[GGA-PBEsol] As3Ga4In2Sb3 [#157], Sn incorporated on the As sublattice (Sn_{As}), 1 out of 9: energy of substitution = 1.08 eV
[GGA-PBEsol] Al2B3N6Sc [#8], Sn incorporated on the Al sublattice (Sn_{Al}) (site 2 of 2), 1 out of 6: energy of substitution = 5.74 eV
[MACE-MPA-0 (machine-learned potential)] Ba4O6Rh [#139], neutral O-site vacancy (V_{O}) (next to 2 Rh), relative to the pure elements, supercell of 33 atoms: energy of formation = 2.34 eV
[r²SCAN] Cd3GaPd8 [#1]: theoretical density = 10.96 g/cc, mean nearest-neighbour (NN) spacing = 2.667 angstrom, a = 4.681 angstrom, b-axis lattice constant = 6.688 angstrom, unit-cell edge length c = 6.926 angstrom, average nearest-neighbor distance around Cd (CN = 12) = 2.864 angstrom
[r²SCAN] In4Pd3RhSr2 [#21], Hg incorporated on the In sublattice (Hg_{In}) (site 2 of 3), 1 out of 12: a = 6.459 angstrom, b-axis lattice constant = 6.482 angstrom, unit-cell edge length c = 11.03 angstrom, average nearest-neighbor distance at the 4-coordinate dopant site = 2.786 angstrom, relative change in volume per atom = -0.054 %
[SCAN] CsPbSe3 [#2] (remark: doubtful: it includes the strain energy of another functional's geometry): enthalpy of formation = -0.63 eV atom⁻¹
[r2SCAN+rVV10] CoPt6Sn [#123], neutral Pt-site vacancy (V_{Pt}) (next to 2 Co, 8 Pt and 2 Sn), relative to the pure elements, supercell of 32 atoms (remark: doubtful: it includes the strain energy of another functional's geometry): energy of formation = 1.21 eV
[TM] TaMoS2Se2 [P3m1], neutral Mo interstitial, 36-atom cell, from the pure elements (remark: doubtful: it includes the strain energy of another functional's geometry): energy of formation = 2.61 eV
[HSE] AgW (100) [#67], d_slab = 7.9 Å: D(E) averaged from about 0.2 eV below to about 0.2 eV above EF = 0.339 states/eV per atom
[GGA-PBEsol] HfPd3, thin film exposing the (0001) face, about 12 Å thick, with platinum in place of the outermost palladium: WF = 5.29 eV
[PET-OMat-S (machine-learned potential)] Sr2Rh3Sn [R-3m], Ba substituting for Sr, 1 in 8: energy of substitution = 0.43 eV
[PET-OMat-S (machine-learned potential)] RhPd2In6 [P-3m1], (10-10) surface, 7.8 Å film: γ_surf = 0.76 J m-2
[GGA-PBEsol] Fe2O5Ti [#15], Ni incorporated on the Fe sublattice (Ni_{Fe}), 1 out of 8: computed max. energy gap near EF = 0.200 eV, computed electronic gap between occupied and empty levels = 0.200 eV [experimental value: undoped Fe2O5Ti (pseudobrookite, Cmcm): band gap 2.3 eV]
[HSE] Al2Au2LaZn (11-20) [#164], d_slab = 8.8 Å (remark: doubtful: it includes the strain energy of another functional's geometry): γ_surf = 1.09 J m-2
[HISS] Mn5FeCo6 [Cmmm], (010) surface, 6.0 Å film: magnetic moment per atom = 2.81 μB per atom
[HSE12s+SOC] TaNbAgS4, sheet (remark: doubtful): WF = 6.07 eV
[GGA-PBEsol] CoO6RaTe [#149], neutral interstitial Ra (Ra_{i}), relative to the pure elements, supercell of 27 atoms: energy of formation = -2.20 eV
[GGA-PBEsol] Rh4Y3Zr [#123], Hf incorporated on the Y sublattice (Hf_{Y}) (14-fold site), 1 out of 12: D(E) averaged from about 0.4 eV below to about 0.4 eV above EF = 0.641 states/eV per atom
[HSE] LaPtBN [P4/nmm], (100) surface, 5.7 Å film: WF = 2.89 eV
[HISS+SOC] PoBiBr [P3m1]: computed Eg (direct) = 0.321 eV
[r²SCAN] delta-Sb2Te, Fe incorporated on the Sb sublattice (Fe_{Sb}) (site 2 of 3), 1 out of 24: D(E) averaged from about 0.4 eV below to about 0.4 eV above EF = 0.181 states/eV per atom, spin polarization near the Fermi level = -11.33 %, net spin magnetic moment per cell = 4.021 μB, max. atomic spin moment ms = 3.409 μB
[WC] GeRh3Y2 [#166], La incorporated on the Y sublattice (La_{Y}), 1 out of 8: D(E) averaged from about 0.4 eV below to about 0.4 eV above EF = 0.523 states/eV per atom
[r2SCAN+SOC] Au2Sn2Sr (100) [#11], d_slab = 9.5 Å (remark: doubtful: it includes the strain energy of another functional's geometry): γ_surf = 0.67 J m-2
[HSEsol] NbPRu (001) [#62], d_slab = 3.6 Å: D(E) averaged from about 0.2 eV below to about 0.2 eV above EF = 0.601 states/eV per atom
[r2SCAN+D3(BJ)] As2Ga5N2P [#8], neutral Ga-site vacancy (V_{Ga}) (next to 1 N), relative to the pure elements, supercell of 30 atoms: energy of formation = 2.35 eV
[GGA-PBEsol] InAuCuBi [P3m1], (11-20) surface, 8.7 Å film: D(E) averaged from about 0.2 eV below to about 0.2 eV above EF = 0.546 states/eV per atom
[r2SCAN+D3(BJ)] Se6TeTi2 [#12], ultrathin sheet, N = 3 layers: mean nearest-neighbour (NN) spacing = 2.571 angstrom, thickness between the outermost atoms = 15.53 angstrom, average interlayer distance d = 6.184 angstrom
[GGA-PBEsol] HfGe6C7 [Imm2]: atomic volume = 12.4 A^3/atom
[HSE] AuGaZn2, thin film exposing the (110) face, about 7 Å thick, with silver in place of the outermost gold: D(E) averaged from about 0.2 eV below to about 0.2 eV above EF = 0.233 states/eV per atom
[GGA-PBEsol] GeO8TiZr2 [#44], neutral interstitial O (O_{i}), supercell of 36 atoms: computed max. energy gap near EF = 2.658 eV, computed electronic gap between occupied and empty levels = 2.658 eV
[MEAM (force field)] Cu4Pt [#87]: G_Hill = 44.52 GPa, Young's modulus (Voigt–Reuss–Hill average) = 122.0 GPa, second-order elastic constant C11 = 205.0 GPa, second-order elastic constant C12 = 122.8 GPa, second-order elastic constant C13 = 142.0 GPa, second-order elastic constant C33 = 181.7 GPa
[r²SCAN] Lu2TlF7 [Cmmm]: electron effective mass m* = 0.95 m₀